We ran optB88-vdW//r²SCAN+rVV10 on trimethylaluminium adsorbed on a full inhibitor layer of acetic acid (bound by AcOH → C2H3O2* + ½ H2; 7.6 per nm²) on clean (0001) surface of ruthenium (1.57 nm² supercell) (remark: not checked against measurements; the inhibitors move aside, over an unknown barrier) and found that its E_ads of the molecule (negative = bound) is -0.77 eV.

We ran r²SCAN+rVV10 on H2O adsorbed on a full inhibitor layer of ethanol (bound by EtOH + OH* → C2H5O* + H2O; 5.4 per nm²) on amorphous Al2O3 with 7.2×10¹⁴ OH/cm² (1.11 nm² supercell) (remark: this method missed its lab check on layers' densities and losses; one patch of a glass that a learned potential made; the reference surface relaxed to a lower form; the slab has a lower form) and found that its E_ads of the molecule (negative = bound) is -0.86 eV.

We ran optB88-vdW//r²SCAN+rVV10 on RuO4 adsorbed on a full inhibitor layer of CF3COOH (bound by CF3COOH + NH2* → C2O2F3* + NH3; 3.4 per nm²), less one molecule per cell, on amorphous Si3N4 with 4.3×10¹⁴ cm⁻² NH2 and 4.3×10¹⁴ cm⁻² NH (1.16 nm² supercell) (remark: not checked against measurements; one patch of a glass that a learned potential made; the slab has a lower form) and found that its E_ads of the molecule (negative = bound) is -0.65 eV.

When CF3COOH adsorbed on amorphous SiO2 with 4.1×10¹⁴ OH/cm² (1.45 nm² supercell) is calculated with rev-vdW-DF2//r²SCAN+rVV10 (remark: not checked against measurements; one patch of a glass that a learned potential made; the slab has a lower form), the E_ads of the molecule (negative = bound) is -0.92 eV.

We ran optB88-vdW//r²SCAN+rVV10 on Mo(CO)6 adsorbed on a full inhibitor layer of butylphosphonic acid (bound by BuPO3H2 → PC4H10O3* + ½ H2; 5.4 per nm²) on bare W(110) (1.48 nm² cell) (remark: not checked against measurements) and found that its E_ads of the molecule (negative = bound) is -0.68 eV.

When tetrakis(tert-butoxo)hafnium adsorbed on a full inhibitor layer of butylphosphonic acid (bound by BuPO3H2 → PC4H10O3* + ½ H2; 5.4 per nm²), less one molecule per cell, on clean (111) surface of copper (1.48 nm² supercell) is calculated with optB88-vdW//r²SCAN+rVV10 (remark: not checked against measurements; the reference layer relaxed to a lower form), the E_ads of the molecule (negative = bound) is -1.11 eV.

We ran rev-vdW-DF2//r²SCAN+rVV10 on MoO2Cl2 adsorbed on a full inhibitor layer of trimethoxy(phenyl)silane (bound by SiPh(OMe)3 → SiC9H13O3* + ½ H2; 1.3 per nm²), less one molecule per cell, on clean (110) surface of molybdenum (1.54 nm² supercell) (remark: not checked against measurements) and found that its E_ads of the molecule (negative = bound) is -4.94 eV.

We ran optB88-vdW//r²SCAN+rVV10 on Hf(NO3)4 adsorbed on O-covered TiN(111) (1 ML O in the sites the next N layer would occupy), 1/3 of the O carrying H (0.93 nm² supercell) (remark: not checked against measurements; includes a rearrangement of the surface) and found that its E_ads of the molecule (negative = bound) is -1.99 eV.

We ran rev-vdW-DF2//r²SCAN+rVV10 on (cyclopentadienyl)trimethoxohafnium adsorbed on amorphous HfO2 with 6.7×10¹⁴ OH/cm² (1.19 nm² supercell) (remark: not checked against measurements; one patch of a glass that a learned potential made) and found that its E_ads of the molecule (negative = bound) is -2.28 eV.